LiO₂ [#61]
functional: r²SCAN
magnitude of the O quadrupole coupling constant: 15.6 MHz
highest nuclear quadrupole resonance frequency of oxygen: 4.24 MHz